Sr5MnFe4O10 in Fmmm | HSE06 hybrid DFT | sizes of the largest moments within atomic spheres (Mn) 3.94 μB | sizes of the largest moments within atomic spheres (Fe) 3.42 μB
triclinic C12H24Ca2N6NiO24 in P-1, no. 2 | r2SCAN+U+rVV10 | energy of formation -0.94 eV/atom
Ni2Ir in Cmcm | r2SCAN meta-GGA | colour CIELAB (L*) 87 | colour CIELAB (a*) 0.00 | colour CIELAB (b*) 2 | colour CIELAB (C*) 2
ThCr2Ge2 in I4/mmm | r2SCAN meta-GGA | log moment slope with log volume 0.67 | hydrostatic bulk modulus 108 GPa